First-principles data

Formula & Space group & Functional & Remark & ΔE_mix vs. Pnnm InS and Pnnm AlS [meV/atom] \\
\hline
AlIn3S4 & Pm & PBEsol & doubtful: the cell and its end members may not have kept one structure & 1.421 \\